bond-breaking step MoO$_2$Cl$_2$* → MoOCl$_2$* + O* on aluminum-precovered molybdenum (321), 5.4 Al nm⁻², supercell area of 1.11 nm²
functional: harmonic transition-state theory on RPBE//rev-vdW-DF2
remark: it may split as it lands; may be too fast, as any rise to the separated fragments isn't counted
log10 k$_f$(200 °C) in s⁻¹: 9.4
log10 k$_f$(300 °C) in s⁻¹: 10.0
log10 k$_f$(400 °C) in s⁻¹: 10.5

reaction CoCp(CO)2* → Co(cyclo[CCHCHCHCH])(CO)2* + H* on Si-terminated CoSi2(111) precovered with 3.4 (Cp) per nm², supercell area of 1.49 nm²
functional: harmonic transition-state theory on RPBE//rev-vdW-DF2
remark: the barrier may be far too high, as the path may not begin at the reactant's lowest pose; the surface itself rearranges; the layer rearranges into a higher form than its reference, and a lower one may exist; the search may have missed a lower arrangement of the layer; may be too fast, as any rise to the separated fragments isn't counted; the reactant is unbound in this method, so this means little
log10 k$_f$(200 °C) in s⁻¹: -25.5
log10 k$_f$(300 °C) in s⁻¹: -19.4
log10 k$_f$(400 °C) in s⁻¹: -15.1

the reaction Hf(cyclo[C(CH2)CHCHCHCH])(CH3O)(MeCp)(CH3)* → Hf(CH3O)(MeCp)(CH3)* + cyclo[C(CH2)CHCHCHCH]* on Hf/N-terminated HfN(100)
functional: harmonic transition-state theory on optB88-vdW//rev-vdW-DF2
remark: the same calculation in rev-vdW-DF2 missed its lab check on barriers; an adsorbate's ring lies on the surface, and has nearly left its metal; the saddle has no imaginary mode on a rigid slab
log10 k$_f$(200 °C) in s⁻¹: 9.7
log10 k$_f$(300 °C) in s⁻¹: 10.4
log10 k$_f$(400 °C) in s⁻¹: 10.9

reaction Rh(EtCp)(chd)* → Rh(cyclo[CH2CHCHCHCHCH])(EtCp)* + H* on Rh(211) precovered with 7.9 O per nm², 1.78 nm² cell, chd: 1,3-cyclohexadiene
functional: harmonic transition-state theory on RPBE//rev-vdW-DF2
remark: the layer rearranges into a higher form than its reference, and a lower one may exist; an adsorbate's ring lies on the surface, and has nearly left its metal; may be too fast, as any rise to the separated fragments isn't counted; the reactant is unbound in this method, so this means little
log10 k$_f$(200 °C) in s⁻¹: -0.7
log10 k$_f$(300 °C) in s⁻¹: 1.7
log10 k$_f$(400 °C) in s⁻¹: 3.4